DFT results

When triclinic AlInCo2O6 (space group P-1) is calculated with r2SCAN+U, the volume per atom is 10.9 Å3/atom. When tetragonal Bi2SnBe (space group I-42d) is calculated with r2SCAN+rVV10, the net magnetization is 0.00 μB/atom. When monoclinic RuSi2O7 (space group P2_1/m) is calculated with r2SCAN+rVV10, the E_form is -1.99 eV/atom. We ran r2SCAN+U on monoclinic Ni3GdO6 (space group P2_1/c) and found that its net magnetization is 1.00 μB/atom. We ran r2SCAN+U on orthorhombic SrNiO4B (space group Pnma) and found that its D_calc is 4.66 g/cc and its energy relative to competing phases is 19 meV atom⁻¹. We ran HSE06 hybrid DFT on trigonal Sr2Li3NaS4 (space group P3m1) and found that its calculated smallest direct band-gap energy Eg,dir is 4.34 eV. We ran r2SCAN meta-GGA on monoclinic GeSi2O6 (space group C2/c) and found that its bulk modulus is 28 GPa. We ran r2SCAN meta-GGA on orthorhombic Ag2S (disilver sulfide) (space group Cmcm) and found that its net magnetization is 0.00 μB/atom.